short-circuited Ru(0001)/ZrO$_2$(111)/Ru(0001) capacitor with a polar Pca2_1 film, 6 cation planes thick, hcp Ru strained to fit the film, abrupt single-domain model, polarization counted from cubic fluorite, with 1/2 H added for each outermost cation at its top interface by RPBE on r²SCAN+rVV10 geometries (remark: not checked against measurements; such voltages were far off in lab checks, mostly with the wrong sign) -> built-in voltage V$_{bi}$ (top minus bottom electron barrier, D = 0) -0.02 V
ferroelectric Pca2_1 Hf$_{0.5}$Zr$_{0.5}$O$_2$(001) film sandwiched between O-terminated RuO$_2$(100) electrodes under short-circuit conditions, 8 cation planes thick, ordered alloy, rutile RuO2 strained to fit the film, abrupt single-domain model, polarization counted from cubic fluorite, with 1/2 O removed and 1/2 N added for each outermost cation at its top interface by RPBE on r²SCAN+rVV10 geometries (remark: not checked against measurements; an electrode reconstructed; sensitive to spin; such voltages were far off in lab checks, mostly with the wrong sign) -> built-in voltage V$_{bi}$ (top minus bottom electron barrier, D = 0) -0.69 V
short-circuited Mo(110)/wurtzite Al$_{0.67}$Sc$_{0.33}$N(0001)/Mo(110) capacitor, 8 cation planes thick, ordered alloy with zigzag chains of the rarer cation, bcc Mo strained to fit the film, abrupt single-domain model, with 1/3 N removed for each outermost cation at its top interface by RPBE on r²SCAN+rVV10 geometries (remark: not checked against measurements; such voltages were far off in lab checks, mostly with the wrong sign) -> built-in voltage V$_{bi}$ (top minus bottom electron barrier, D = 0) -0.31 V
short-circuited Ru(0001)/HfO$_2$(111)/Ru(0001) capacitor with a polar Pca2_1 film, 6 cation planes thick, hcp Ru strained to fit the film, abrupt single-domain model, polarization counted from cubic fluorite, with 1/2 O removed for each outermost cation at its top interface by TASK on r²SCAN+rVV10 geometries (remark: not checked against measurements; such voltages were far off in lab checks, mostly with the wrong sign) -> built-in voltage V$_{bi}$ (top minus bottom electron barrier, D = 0) -0.29 V